BaNi2GeIn in I4mm by WC → N(E) within ~0.2 eV of E_F 0.570 states/eV per atom
Sr2TiNbO6 in P4/mmm, constrained to the Sr2HfNbO6 lattice by r2SCAN → N(E) within ~0.2 eV of E_F 0.233 states/eV per atom
WNbCSi in R3m by PBE → N(E) within ~0.2 eV of E_F 0.794 states/eV per atom, average Fermi velocity 3.881 10⁵ m/s
MoSSe in P3m1, on the lattice of HfSSe by LDA (VWN) (remark: doubtful) → N(E) within ~0.2 eV of E_F 0.614 states/eV per atom
MnFePtNi in Pmmm, biaxially strained by +1% in the (100) plane by revPBE (remark: not the ground state) → N(E) within ~0.2 eV of E_F 1.137 states/eV per atom, spin polarisation near the Fermi level 2.71 %, highest spin moment of any atom 2.998 μ_B
Sr2HfMnO6 in P4/mmm, +1.5% [100] uniaxial strain by PBEsol (remark: not the ground state; doubtful) → N(E) within ~0.2 eV of E_F 0.166 states/eV per atom, spin polarisation near the Fermi level 89.28 %
B2 IrAl by AM05 (remark: doubtful) → N(E) within ~0.2 eV of E_F 0.267 states/eV per atom
MnNi6Pt in P4/mmm by PBEsol (remark: doubtful) → N(E) within ~0.2 eV of E_F 1.564 states/eV per atom, spin polarisation near the Fermi level -32.06 %, highest spin moment of any atom 3.097 μ_B
Ni2Cu3Al3 in P4mm by r2SCAN → N(E) within ~0.2 eV of E_F 0.379 states/eV per atom
Au3Ag2 in P-3m1, constrained to the Au3In2 lattice by PBEsol → N(E) within ~0.2 eV of E_F 0.289 states/eV per atom
α-Sn, 3 GPa by RPBE → N(E) within ~0.2 eV of E_F 0.052 states/eV per atom
Sr2BiNbO6 in P4/mmm, 5 GPa by PBE → N(E) within ~0.2 eV of E_F 0.130 states/eV per atom
Pt5PdGe2Si in Pm by PBE → N(E) within ~0.2 eV of E_F 0.233 states/eV per atom
NbMoS2Se2 in P-6m2 by PBEsol → N(E) within ~0.2 eV of E_F 0.541 states/eV per atom
MoN in P63/mmc by AM05 → N(E) within ~0.2 eV of E_F 0.377 states/eV per atom
ZrW2TiSi4 in Pmm2, biaxially strained by -0.5% in the (100) plane by LDA → N(E) within ~0.2 eV of E_F 0.431 states/eV per atom, E_strain 0.884 meV/atom, direction-averaged in-plane stress σ_ip (positive for tension) -1.754 GPa